Computed values

formula	symmetry	case	method	remark	result
ceria (CeO2)	Fm-3m	fluorine at an interstitial site	r2SCAN with HSE06 band edges	a lower state may be missing; a further charge may be stable	lowest stable net charge -1 e
rupture by HF in an aqueous medium of the silicon-silicon bond in the SiH2(OH)-Si(SiH3)2GeH3 cluster used to model SiGe	-	3 further explicit waters, etchant at 1 mol/L, associative path	ωB97M-V/SMD//B3LYP-D4	this method missed its lab check; the change with temperature is unreliable	activation free energy at 80 °C (largest rise from the reactants or any earlier minimum) 64.6 kJ mol⁻¹; log10 of the Eyring rate constant per bond (s⁻¹) at 80 °C and 1 M etchant 3.3